Calculations on an O atom (bonded to 2 Ga and 2 Zn; to 2 Ga and 1 Zn without the defect; 3.93 Å from the defect) at interstitial H (charge +1; as a hydroxyl; nearest metals Ga at 2.4 Å, Ga at 2.4 Å, Zn at 2.5 Å, Zn at 2.6 Å and Zn at 2.9 Å) in a-GaZnO (Ga:Zn = 1:1) with LAK on r2SCAN geometries (remark: such values missed their lab check; a learned potential made the glass) yield a ¹⁷O quadrupolar coupling constant C_Q of 2.37 MHz.

Calculations on an O atom (bonded to 2 In and 2 Ga; to 2 In and 1 Ga without the defect; 3.25 Å from the defect) at an O vacancy holding one H (charge -1; as H on metal; the missing O was bonded to 2 In and 1 Ga; nearest metals Ga at 1.7 Å, In at 1.8 Å, In at 2.2 Å, Ga at 3.1 Å and Ga at 3.4 Å) in amorphous In-Ga-Zn oxide (In:Ga:Zn = 3:2:1) with HSE06 on r2SCAN geometries (remark: such values missed their lab check; a learned potential made the glass; it may ionize in a larger cell; metals trap two of the electrons, and in HSE06 such forms are almost never as stable as charge +1) yield a ¹⁷O quadrupolar coupling constant C_Q of -2.46 MHz.

Calculations on an O atom (bonded to 4 Ga; 2.54 Å from the defect) at an O vacancy holding two H (charge 0; as two H on metals; the missing O was bonded to 1 In, 2 Ga and 1 Zn; nearest metals Ga at 2.0 Å, Ga at 2.2 Å, In at 2.3 Å, Zn at 2.8 Å and Ga at 3.4 Å) in amorphous InGaZnO_x (In/Ga/Zn molar ratio 2/3/1) with r²SCAN (remark: such values missed their lab check; a learned potential made the glass) yield a ¹⁷O quadrupolar coupling constant C_Q of 3.56 MHz and a quadrupolar asymmetry of 0.43.

Calculations on an O atom (bonded to 2 In and 1 Ga; 2.82 Å from the defect) at an O vacancy (charge +2; the missing O was bonded to 4 In; nearest metals In at 2.1 Å, In at 2.2 Å, In at 2.4 Å, In at 2.7 Å and In at 3.2 Å) in a-InGaO (In:Ga = 2:1) with HSE06 on r2SCAN geometries (remark: such values missed their lab check; a learned potential made the glass; the sign means little, as η is near 1) yield a ¹⁷O quadrupolar coupling constant C_Q of -5.55 MHz.

Calculations on an O atom (bonded to 4 In; 3.46 Å from the defect) at an O vacancy holding one H (charge +1; as H on metal; the missing O was bonded to 4 In; nearest metals In at 1.9 Å, In at 2.3 Å, In at 2.6 Å, In at 2.8 Å and In at 3.3 Å) in amorphous In-Ga oxide (In:Ga = 3:1) with HSE06 on r2SCAN geometries (remark: such values missed their lab check; a learned potential made the glass) yield a ¹⁷O quadrupolar coupling constant C_Q of 2.71 MHz.

With HSE06 on r2SCAN geometries, we obtain for an O atom (bonded to 2 In and 1 Ga; 2.92 Å from the defect) at an O vacancy (charge 0; the missing O was bonded to 2 In and 2 Ga; nearest metals Ga at 1.0 Å, Ga at 2.2 Å, In at 2.2 Å, In at 2.8 Å and Ga at 3.2 Å) in a-InGaO (In:Ga = 1:5) (remark: such values missed their lab check; a learned potential made the glass) a ¹⁷O quadrupolar coupling constant C_Q of 4.22 MHz.

Calculations on an O atom (bonded to 2 In and 1 Zn; 3.56 Å from the defect) at interstitial H (charge +1; as a hydroxyl; nearest metals In at 2.5 Å, In at 2.6 Å, Zn at 2.7 Å, In at 2.8 Å and Zn at 2.9 Å) in a-InZnO (In:Zn = 2:1) with LAK on r2SCAN geometries (remark: such values missed their lab check; a learned potential made the glass) yield a ¹⁷O quadrupolar coupling constant C_Q of 3.35 MHz.

With r²SCAN, we obtain for an O atom (bonded to 3 Ga; 3.22 Å from the defect) at an O vacancy with two H 3.4 and 5.8 Å away (charge +2; as one H on metal and a hydroxyl; the missing O was bonded to 2 Ga and 1 Zn; the metals nearest to the vacant site are Ga at 1.7 Å, Ga at 2.0 Å, Zn at 2.2 Å, Ga at 3.3 Å and Zn at 3.4 Å) in a-GaZnO (Ga:Zn = 2:1) (remark: such values missed their lab check; a learned potential made the glass; includes a lasting rearrangement of the glass) a ¹⁷O quadrupolar coupling constant C_Q of 6.14 MHz and a quadrupolar asymmetry of 0.29.

Calculations on an O atom (bonded to 1 In, 1 Ga and 1 Zn; 3.04 Å from the defect) at an O vacancy holding two H (charge 0; as two H on metals; the missing O was bonded to 2 In and 2 Zn; nearest metals In at 2.0 Å, Zn at 2.0 Å, Zn at 2.2 Å, In at 2.7 Å and Ga at 3.3 Å) in non-crystalline InGaZnO4 formed by cooling at 3 kelvin per picosecond with r²SCAN (remark: such values missed their lab check; a learned potential made the glass) yield a ¹⁷O quadrupolar coupling constant C_Q of 4.73 MHz and a quadrupolar asymmetry of 0.09.

Calculations on an O atom (bonded to 1 In and 3 Zn; 2.63 Å from the defect) at interstitial H (charge +1; as a hydroxyl; nearest metals Zn at 2.4 Å, Zn at 2.5 Å, Zn at 2.6 Å, Zn at 2.7 Å and In at 2.7 Å) in amorphous In-Zn oxide (In:Zn = 1:2) with LAK on r2SCAN geometries (remark: such values missed their lab check; a learned potential made the glass) yield a ¹⁷O quadrupolar coupling constant C_Q of 4.78 MHz.

Calculations on an O atom (bonded to 2 In and 1 Ga; 2.65 Å from the defect) at interstitial H (charge +1; as a hydroxyl; nearest metals Ga at 2.3 Å, In at 2.5 Å, In at 2.5 Å, Ga at 2.6 Å and Ga at 2.8 Å) in amorphous InGaZnO_x (In/Ga/Zn molar ratio 1/4/1) with LAK on r2SCAN geometries (remark: such values missed their lab check; a learned potential made the glass) yield a ¹⁷O quadrupolar coupling constant C_Q of 4.36 MHz.

With HSE06 on r2SCAN geometries, we obtain for an O atom (of a hydroxyl; neighbours In at 2.18 Å (which has 4 O), In at 2.24 Å (6 O), Ga at 2.24 Å (5 O); H at 0.976 Å; 0.98 Å from the defect) at interstitial H (charge -1; as a hydroxyl; nearest metals In at 2.4 Å, Ga at 2.6 Å, In at 2.8 Å, Ga at 3.1 Å and Ga at 3.3 Å) in a-InGaO (In:Ga = 1:1) (remark: such values missed their lab check; a learned potential made the glass; metals trap two of the electrons, and in HSE06 such forms are almost never as stable as charge +1) a ¹⁷O quadrupolar coupling constant C_Q of -5.59 MHz and a quadrupolar asymmetry of 0.56.

With LAK on r2SCAN geometries, we obtain for an O atom (bonded to 4 Zn; 3.38 Å from the defect) at an O vacancy (charge +2; the missing O was bonded to 4 Zn; nearest metals Zn at 2.4 Å, Zn at 2.5 Å, Zn at 2.7 Å, Zn at 2.8 Å and Zn at 3.2 Å) in a-GaZnO (Ga:Zn = 1:2) (remark: such values missed their lab check; a learned potential made the glass) a ¹⁷O quadrupolar coupling constant C_Q of -2.43 MHz.

Calculations on an O atom (bonded to 1 In and 3 Ga; 3.88 Å from the defect) at an O vacancy (charge +2; the missing O was bonded to 3 In and 1 Ga; nearest metals Ga at 2.3 Å, In at 2.3 Å, In at 2.4 Å, In at 2.7 Å and Ga at 2.9 Å) in a-InGaO (In:Ga = 1:2) with HSE06 on r2SCAN geometries (remark: such values missed their lab check; a learned potential made the glass) yield a ¹⁷O quadrupolar coupling constant C_Q of 3.35 MHz.

With r²SCAN, we obtain for an O atom (bonded to 1 In, 1 Ga and 2 Zn at 1.91 to 2.39 Å) in amorphous InGaZnO_x (In/Ga/Zn molar ratio 1/2/1) (defect-free, quenched sample 5) (remark: such values missed their lab check; a learned potential made the glass) a ¹⁷O quadrupolar coupling constant C_Q of 4.62 MHz and a quadrupolar asymmetry of 0.60.

Calculations on an O atom (bonded to 3 In and 1 Zn at 1.88 to 2.36 Å) in a-InZnO (In:Zn = 1:3) (defect-free, quenched sample 6) with r²SCAN (remark: such values missed their lab check; a learned potential made the glass) yield a ¹⁷O quadrupolar coupling constant C_Q of 3.03 MHz and a quadrupolar asymmetry of 0.78.

With HSE06 on r2SCAN geometries, we obtain for an O atom (bonded to 4 Zn; 3.30 Å from the defect) at interstitial H (charge -1; as a hydroxyl; nearest metals Zn at 2.6 Å, Zn at 2.6 Å, Zn at 2.6 Å, Ga at 2.7 Å and Zn at 2.7 Å) in amorphous InGaZnO_x (In/Ga/Zn molar ratio 1/3/6) (remark: such values missed their lab check; a learned potential made the glass; metals trap two of the electrons, and in HSE06 such forms are almost never as stable as charge +1; includes a lasting rearrangement of the glass) a ¹⁷O quadrupolar coupling constant C_Q of -2.35 MHz.

With HSE06 on r2SCAN geometries, we obtain for an O atom (bonded to 4 Ga; 3.75 Å from the defect) at an O vacancy holding two H (charge +2; as one H on metal and a hydroxyl; the missing O was bonded to 3 Ga; nearest metals Ga at 1.7 Å, Ga at 2.1 Å, Ga at 2.9 Å, Ga at 3.3 Å and Ga at 3.4 Å) in Ga2O3 with an amorphous structure (remark: such values missed their lab check; a learned potential made the glass; the sign means little, as η is near 1) a ¹⁷O quadrupolar coupling constant C_Q of -2.68 MHz.

With HSE06 on r2SCAN geometries, we obtain for an O atom (bonded to 4 In; 3.55 Å from the defect) at an O vacancy (charge 0; the missing O was bonded to 4 In; nearest metals In at 2.0 Å, In at 2.1 Å, In at 2.3 Å, In at 2.8 Å and In at 3.4 Å) in In2O3 with an amorphous structure (remark: such values missed their lab check; a learned potential made the glass; the structure isn't a minimum in HSE06; it may ionize in a larger cell) a ¹⁷O quadrupolar coupling constant C_Q of 1.01 MHz.

Calculations on an O atom (bonded to 3 In and 1 Zn at 1.96 to 2.18 Å) in amorphous InGaZnO_x (In/Ga/Zn molar ratio 10/1/1) (defect-free, quenched sample 6) with HSE06 on r2SCAN geometries (remark: such values missed their lab check; a learned potential made the glass) yield a ¹⁷O quadrupolar coupling constant C_Q of -2.89 MHz.

Calculations on an O atom (bonded to 3 Ga; 2.68 Å from the defect) at interstitial H (charge +1; as a hydroxyl; nearest metals Ga at 2.3 Å, Zn at 2.3 Å, Ga at 2.6 Å, Ga at 2.7 Å and Ga at 2.8 Å) in amorphous Ga-Zn oxide (Ga:Zn = 5:1) with r²SCAN (remark: such values missed their lab check; a learned potential made the glass; includes a lasting rearrangement of the glass) yield a ¹⁷O quadrupolar coupling constant C_Q of 5.74 MHz and a quadrupolar asymmetry of 0.30.

Calculations on an O atom (bonded to 2 Ga and 1 Zn; 3.69 Å from the defect) at interstitial H (charge +1; as a hydroxyl; nearest metals Zn at 2.5 Å, Zn at 2.6 Å, Zn at 2.6 Å, Zn at 2.7 Å and Zn at 2.7 Å) in amorphous Ga-Zn oxide (Ga:Zn = 1:5) with HSE06 on r2SCAN geometries (remark: such values missed their lab check; a learned potential made the glass; includes a lasting rearrangement of the glass) yield a ¹⁷O quadrupolar coupling constant C_Q of 5.20 MHz.

Calculations on an O atom (bonded to 3 In at 2.06 to 2.20 Å) in amorphous InGaZnO_x (In/Ga/Zn molar ratio 4/1/1) (defect-free, quenched sample 5) with r²SCAN (remark: such values missed their lab check; a learned potential made the glass) yield a ¹⁷O quadrupolar coupling constant C_Q of 5.01 MHz and a quadrupolar asymmetry of 0.57.

With HSE06 on r2SCAN geometries, we obtain for an O atom (of a hydroxyl; neighbours Ga at 1.96 Å (which has 3 O), Zn at 2.01 Å (5 O), Zn at 2.20 Å (4 O); H at 1.000 Å; 1.0 Å from the defect) at an O vacancy holding two H (charge +2; as one H on metal and a hydroxyl; the missing O was bonded to 2 Ga and 2 Zn; nearest metals Zn at 1.5 Å, Ga at 1.9 Å, Zn at 2.2 Å, Ga at 2.3 Å and Ga at 3.3 Å) in amorphous In-Ga-Zn oxide (In:Ga:Zn = 1:3:2) (remark: such values missed their lab check; a learned potential made the glass) a ¹⁷O quadrupolar coupling constant C_Q of -3.54 MHz and a quadrupolar asymmetry of 0.85.